Formula  System  Functional  Intrinsic atomic orbital (IAO) charge of the Fe atom [e]  Intrinsic atomic orbital charge on the malonate ligand [e]  Mean q_IAO per H₂O ligand [e]  q_IAO(most positive H) [e]  Electron spin population at the iron centre
[Fe(C3H3O4)(H2O)5]2+ in water  octahedral, sextet, ligand bound by 1 carboxyl O, protonated at carboxyl O; ligand, in any protonation state: malonate  ωB97M-V/SMD//B3LYP-D4 with no outer waters  1.97  -0.54  0.12  0.452  4.37